At the RPBE on rescaled r2SCAN geometries level, the bound I–vacancy pair, with the vacancy on the Al site, in RuAl in Pm$\bar{3}$m, #221 (remark: not checked against measurements; the lowest interstitial has a host atom off its site, which may take a high barrier to reach; the small cell strains the interstitial, raising its energy; the lone vacancy reconstructs, with one Ru atom moved from its own site to a site of Al) shows a log₁₀ c$_{v}$ for 50% I trapping at 100 °C (c$_{v}$ in vacancies per host atom) of -108.7, a log₁₀ c$_{v}$ for 50% I trapping at 400 °C (c$_{v}$ in vacancies per host atom) of -59.5 and a log₁₀ c$_{v}$ for 50% I trapping at 800 °C (c$_{v}$ in vacancies per host atom) of -36.6.
According to RPBE on rescaled r2SCAN geometries, the bound I–vacancy pair, with the vacancy on the N site, in Ti$_{2}$N in P4$_{2}$/mnm, #136 (remark: not checked against measurements; the lowest interstitial has a host atom off its site, which may take a high barrier to reach; in the undisturbed crystal it would dissolve less, bind to vacancies more strongly and perhaps move faster; the small cell strains the interstitial, raising its energy) has a log₁₀ c$_{v}$ for 50% I trapping at 100 °C (c$_{v}$ in vacancies per host atom) of -16.5, a log₁₀ c$_{v}$ for 50% I trapping at 400 °C (c$_{v}$ in vacancies per host atom) of -9.4 and a log₁₀ c$_{v}$ for 50% I trapping at 800 °C (c$_{v}$ in vacancies per host atom) of -6.0.
At the r2SCAN meta-GGA level, the bound I–vacancy pair, with the vacancy on the N site, in TiAlN$_{2}$ in I4$_{1}$/amd, #141 (remark: not checked against measurements; the small cell strains the interstitial, raising its energy; the small cell strains the trapped impurity, raising its energy) shows a log₁₀ c$_{v}$ for 50% I trapping at 100 °C (c$_{v}$ in vacancies per host atom) of -79.2, a log₁₀ c$_{v}$ for 50% I trapping at 400 °C (c$_{v}$ in vacancies per host atom) of -43.7 and a log₁₀ c$_{v}$ for 50% I trapping at 800 °C (c$_{v}$ in vacancies per host atom) of -27.3.
At the r2SCAN meta-GGA level, I trapped at a vacancy of C in TiC in Fm-3m (remark: not checked against measurements; the small cell strains the interstitial, raising its energy; the small cell strains the trapped impurity, raising its energy) shows a log₁₀ c$_{v}$ for 50% I trapping at 100 °C (c$_{v}$ in vacancies per host atom) of -52.9, a log₁₀ c$_{v}$ for 50% I trapping at 400 °C (c$_{v}$ in vacancies per host atom) of -28.8 and a log₁₀ c$_{v}$ for 50% I trapping at 800 °C (c$_{v}$ in vacancies per host atom) of -17.7.
At the r2SCAN+rVV10 on rescaled r2SCAN geometries level, I trapped at a vacancy of Si in CoSi in P213 (remark: not checked against measurements; the small cell strains the interstitial, raising its energy) shows a log₁₀ c$_{v}$ for 50% I trapping at 100 °C (c$_{v}$ in vacancies per host atom) of -119.1, a log₁₀ c$_{v}$ for 50% I trapping at 400 °C (c$_{v}$ in vacancies per host atom) of -65.9 and a log₁₀ c$_{v}$ for 50% I trapping at 800 °C (c$_{v}$ in vacancies per host atom) of -41.2.